r2SCAN+rVV10 predicts that As4ClCuS3 (Pbcm) has a C11 of 30.6 GPa, a C12 of 3.4 GPa, a C13 of 11.9 GPa, a C22 of 34.5 GPa, a C23 of 12.6 GPa and a C33 of 30.0 GPa.
r2SCAN+rVV10 predicts that CdMg2Se3 (Cc) has a C46 of -7.1 GPa.
r2SCAN+rVV10 predicts that CuK3P2S7 (P2_1/c) has a C46 of -0.1 GPa.
r2SCAN meta-GGA predicts that CuAu2PS4 (P1) has a C24 of 10.5 GPa, a C25 of -1.3 GPa, a C26 of 4.3 GPa, a C34 of 4.8 GPa, a C35 of 0.4 GPa and a C36 of 6.5 GPa.
r2SCAN+U+rVV10 gives CrSiF6·4H2O (P2_1/c) a C46 of -0.8 GPa.
r2SCAN+rVV10 predicts that K2AgI3 (Pnma) has a C11 of 21.6 GPa, a C12 of 13.2 GPa, a C13 of 12.5 GPa, a C22 of 25.7 GPa, a C23 of 10.6 GPa and a C33 of 25.0 GPa.
r2SCAN meta-GGA gives Al4Ni15Pt (P4/mmm) a C11 of 281 GPa, a C12 of 166 GPa, a C13 of 167 GPa, a C33 of 281 GPa, a C44 of 140 GPa and a C66 of 146 GPa.
r2SCAN meta-GGA gives CaGaGePt2 (P4/nmm) (remark: elastically unstable) a C11 of 134 GPa, a C12 of 81.3 GPa, a C13 of 113 GPa, a C33 of 184 GPa, a C44 of 41.9 GPa and a C66 of -13.0 GPa.
r2SCAN meta-GGA predicts that Ag4Al3Mg (C2/m) has a C11 of 160 GPa, a C12 of 73.6 GPa, a C13 of 52.3 GPa, a C22 of 181 GPa, a C23 of 64.0 GPa and a C33 of 105 GPa.
r2SCAN meta-GGA predicts that As3LaSi (Pna2_1) has a C44 of 32.7 GPa, a C55 of 32.0 GPa and a C66 of 32.3 GPa.
r2SCAN meta-GGA predicts that CuMg3Sn2S8 (Imm2) has a C11 of 93.7 GPa, a C12 of 46.9 GPa, a C13 of 53.6 GPa, a C22 of 118 GPa, a C23 of 63.9 GPa and a C33 of 90.6 GPa.
r2SCAN+rVV10 gives Lu2O13Te5 (P-1) a C11 of 154 GPa, a C12 of 26.9 GPa, a C13 of 19.6 GPa, a C22 of 103 GPa, a C23 of 19.3 GPa and a C33 of 86.9 GPa.
r2SCAN meta-GGA predicts that Fe2Pt3Rh (Cmmm) has a C44 of 93.8 GPa, a C55 of 111 GPa and a C66 of 141 GPa.
r2SCAN meta-GGA predicts that Ge4Pt4Y3 (Immm) has a C11 of 225 GPa, a C12 of 93.5 GPa, a C13 of 85.8 GPa, a C22 of 274 GPa, a C23 of 85.2 GPa and a C33 of 256 GPa.
r2SCAN+U predicts that CoO8P2Sr (C2/m) has a C11 of 142 GPa, a C12 of 56.6 GPa, a C13 of 29.9 GPa, a C22 of 261 GPa, a C23 of 67.2 GPa and a C33 of 140 GPa.
r2SCAN meta-GGA predicts that BiCl2KO4S (P2_12_12_1) has a C44 of 12.0 GPa, a C55 of 12.4 GPa and a C66 of 9.9 GPa.